Simulation summary

CoCaTeO6 (space group No. 149), neutral interstitial lithium, 27-atom cell by DFT-r2SCAN => maximum displacement of a host atom from its unrelaxed position 0.137 Å
Pt7Ag5 (space group Pmm2), neutral Pt-on-Ag antisite (next to 5 Ag and 7 Pt), 36-atom cell by DFT-HSE06 => N(E) within ~0.4 eV of EF 0.546 states/eV per atom
Sc5SeS5 (space group No. 12), (100) slab, 16.4 Å film by PET-OMAD-S (machine-learned potential) => surface energy per unit area 1.57 J m⁻²
NbScB3 (space group No. 63), neutral boron self-interstitial, 50-atom cell, from the pure elements by SevenNet-0 (machine-learned potential) => E_f 1.01 eV
SnIrRuMg (space group No. 216) by PET-OMat-S (machine-learned potential) => lowest zone-centre optic mode frequency (negative when imaginary) 141.3 cm-1
Ag3W5 (space group No. 71) by r2SCAN+SOC => average volume per atom 16.2 Å^3/atom
cubic perovskite NbBaO3 (space group No. 221), rhenium-on-niobium substitution, 1 in 8 by DFT-r2SCAN => unit-cell parameter a 4.090 Å, average distance from the impurity site to the 6 nearest atoms 2.084 Å, relative change in volume per atom -0.707 %
Zn2AuLa8 (space group No. 2), neutral gold on the zinc site, 33-atom cell, from the pure elements by DFT-HSE06 (remark: doubtful: it includes the strain energy of another functional's geometry) => E_f -0.95 eV
BaCaAg2Zn2 (space group P-3m1) by DFT-r2SCAN => unit-cell parameter a 4.662 Å, lattice constant c 8.128 Å, density 5.685 g/cc, average distance from each atom to its closest neighbor 2.924 Å, minimum nearest-neighbour distance 2.692 Å
BaBi2S6 (space group C2/m) by DFT-HSE06 => theoretical band gap 0.94 eV
NiRu2B2 (space group No. 127) by DFT-r2SCAN => unit-cell parameter a 5.361 Å, lattice constant c 3.351 Å
indium(I) selenide (space group No. 164), (10-10) slab, 10.5 Å film by DFT-r2SCAN => workfunction 3.79 eV
Al6GaP6As (space group No. 160), neutral missing phosphorus atom (site 2 of 6), 42-atom cell, from the pure elements by PET-OMat-S (machine-learned potential) => E_f 3.31 eV
Pt7MgCa2P3 (space group No. 119), neutral missing phosphorus atom (4-fold site), 26-atom cell, from the pure elements by DFT-r2SCAN => E_f 3.06 eV
AgPt3La2Ge4 (space group No. 115) by r2SCAN+SOC => N(E) within ~0.4 eV of EF 0.433 states/eV per atom
MgSnN2 (space group Pna21), (100) surface, 5.9 Å film by HISS (remark: doubtful: it includes the strain energy of another functional's geometry) => surface energy per unit area 1.77 J m⁻²